Calculated properties

Q: What does ωB97M(2) with measured sublimation enthalpies give for the reaction Ru(acac)2(CO)2(g) + 3 N2H4(g) → Ru(s) + 6 HCN(g) + 6 CO(g) + 10 H2(g) (acac: acetylacetonate) (remark: the same calculation in ωB97M-V missed its lab check)?
A: The ΔH_rxn(298 K) is 10.38 eV.

Q: What does ωB97M(2) with measured sublimation enthalpies give for the reaction Rh(C2H4)2(acac)(g) → Rh(s) + CH2CO(g) + 2 C2H4(g) + C2H2(g) + CO(g) + 3/2 H2(g) (acac: acetylacetonate) (remark: the same calculation in ωB97M-V missed its lab check)?
A: The ΔH_rxn(298 K) is 4.71 eV.